First-principles data

r²SCAN ΔSCF on r²SCAN+rVV10 geometries gives a Cl atom (bonded to Mo; Cl-Mo 2.29 Å) of intact adsorbed MoOCl4 on bare m-ZrO₂(1̄11) surface (surface coverage 0.75 nm⁻²) (remark: not checked against measurements; partly dissociated, with a bond stretched by over 18%) an initial-state term of ΔEB(Cl 2p3/2) relative to Cl attached to Mo in MoOCl₄ gas of -1.04 eV.